Computed values

[DFT-PBEsol] CsNa2As (space group Fm-3m) (remark: doubtful: two programs disagree under PBEsol): ν_VRH = 0.411
[DFT-PBEsol] La2RhC (space group Immm): ν_VRH = 0.316, speed of sound (longitudinal, polycrystalline) = 3.456 km/s, aggregate shear-wave velocity VS = 1.794 km/s, Debye temperature ΘD from the average sound velocity = 203.5 K